N₂H₄(ad) → 2 NH₂(ad) on Ru(0001) (NH precoverage: 5.9 nm⁻²), slab cell with a surface area of 1.02 nm²
functional: RPBE//rev-vdW-DF2
activation energy from the adsorbed reactant: 0.32 eV
transition-state destabilization relative to the clean surface, both energies referenced to the gas (positive = less stable): 0.51 eV

AlHCl(ads) → AlCl(ads) + H(ads) on Al-terminated Al₃Ti(110)
functional: rev-vdW-DF2
remark: this method missed its lab check
activation energy from the adsorbed reactant: 0.35 eV

CH₃O* → HCHO* + H* step on the Si-terminated PtSi(011) slab (axes b < a < c)
functional: rev-vdW-DF2
remark: this method missed its lab check
activation energy from the adsorbed reactant: 1.36 eV

the reaction CH3N(CH2)CH2CH(CH3)O* → CH3N(CH)CH2CH(CH3)O* + H* on Ni(111)
functional: optB88-vdW//rev-vdW-DF2
remark: the same calculation in rev-vdW-DF2 missed its lab check
activation energy from the adsorbed reactant: 0.73 eV

the reaction IrI* → Ir* + I* on Al/Ir-terminated IrAl(110)
functional: rev-vdW-DF2
remark: this method missed its lab check
activation energy from the adsorbed reactant: 0.34 eV

the reaction MoCp(NH)* → Mo(Cp)* + NH* on Mo/N-terminated β-Mo2N(001)
functional: r2SCAN+rVV10//rev-vdW-DF2
remark: the same calculation in rev-vdW-DF2 missed its lab check
activation energy from the adsorbed reactant: 1.17 eV

the reaction Al(Me-amd)* → Al* + Me-amd* on Al/Ni-terminated NiAl(110), Me-amd: N,N'-dimethylacetamidinate
functional: optB88-vdW//rev-vdW-DF2
remark: the same calculation in rev-vdW-DF2 missed its lab check; the saddle has no imaginary mode on a rigid slab; DFT didn't follow the whole path
activation energy from the adsorbed reactant: 1.21 eV

decomposition of adsorbed Zn(C₂H₅)₂ to adsorbed Zn(C₂H₅) and adsorbed C₂H₅ on the Mo(110) surface
functional: RPBE//rev-vdW-DF2
remark: the saddle has no imaginary mode on a rigid slab; it probably has a faster way to split; the top lies below the separated reactants or products
activation energy from the adsorbed reactant: -0.08 eV
transition-state energy relative to the gas-phase reactant: -0.53 eV

the reaction Sc(CH3NCH2)(N(CH3)2)2* → Sc(N(CH3)2)2* + CH3NCH2* on Al/Sc-terminated Al3Sc(111)
functional: rev-vdW-DF2
remark: this method missed its lab check
activation energy from the adsorbed reactant: 0.42 eV

the reaction CH2NCCH* → CH2NCC* + H* on Ni/Si-terminated NiSi(111)
functional: r2SCAN+rVV10//rev-vdW-DF2
remark: the same calculation in rev-vdW-DF2 missed its lab check; the surface itself rearranges; the barrier may be too low, as DFT didn't follow the whole path
activation energy from the adsorbed reactant: 1.67 eV
transition-state energy relative to the gas-phase reactant: -2.57 eV

the reaction Ta(NH3)I* → Ta(NH2)I* + H* on N-terminated ε-TaN(10-11)
functional: optB88-vdW//rev-vdW-DF2
remark: the same calculation in rev-vdW-DF2 missed its lab check; the barrier may be too low, as DFT didn't follow the whole path
activation energy from the adsorbed reactant: 0.66 eV

breakup of a C6 chain into 2 CCC units (all species adsorbed) on the (211) face of rhodium, chain-C6: a chain of bare carbon atoms
functional: rev-vdW-DF2
remark: this method missed its lab check
activation energy from the adsorbed reactant: 1.39 eV